DFT results

Sr3PbS4 (space group P4/mmm) by mBEEF → volume 27.8 Å³/atom
CoNiCu3Al5 (space group Cm) by r2SCAN → density 5.609 g/cm³, mean distance to the nearest neighbour 2.412 Å, lattice constant a 11.86 Å, lattice constant b 3.996 Å, lattice constant c 6.593 Å, β of the conventional cell 122.9 °
Cs2Te3 (space group Cmc21), uniaxial [100] strain of -2% by LDA → calculated band gap 0.52 eV
W2Mo2Se3Te5 (space group P3m1), -3% (0001) biaxial strain by r2SCAN+rVV10 → mean electron mass 0.47 m_e
Co2PtFe4 (space group I4mm) by EAM (force field) (remark: doubtful: it relaxed to a cell whose proportions differ from the given one's by over 8%; without LO-TO splitting) → top optical phonon 286 cm-1
Cd4Te3Se (space group P-43m), -1.6% (001) biaxial strain by r2SCAN → mean electron mass 0.09 m_e
V3SnO8 (space group P2) by r2SCAN → lattice constant a 4.540 Å, lattice constant b 5.509 Å, lattice constant c 4.938 Å, density 5.372 g/cm³, mean distance to the nearest neighbour 1.865 Å, β of the conventional cell 90.63 °
TaAu3 (space group Pm-3m) by MS2 → volume 17.2 Å³/atom
Li4ZrS4 (space group I-42m) by PBE0-1/3 → calculated band gap 5.17 eV
HfSi3C4 (space group P-43m), Imm2 configuration, 50% heteroatomic pairs by HSE06 → energy of formation -0.09 eV/atom
ZrTi4O10 (space group P-3m1) by r2SCAN-L → hole mass (harmonic mean over directions) 2.890 m_e
RbLi3S2 (space group C2/m) by r2SCAN → mean distance from the Li site to its first shell of neighbours 2.657 Å
Ca3Sn2GeF18 (space group R32) by r2SCAN+rVV10 → calculated band gap 6.33 eV
Al7NSb6 (space group I-4m2) by r2SCAN → volume 25.6 Å³/atom
SeBr3 (space group Cm), on the lattice of TeBr3 by HSE06+D3 (remark: doubtful) → mean electron mass 2.05 m_e
UCdO4 (space group R-3m) by PBEsol → lowest optical phonon at the zone centre (negative if imaginary) 90.43 cm⁻¹, mean electronic relative permittivity 7.318, long-wavelength refractive index (mean over directions) 2.705, birefringence (extraordinary less ordinary index) -0.205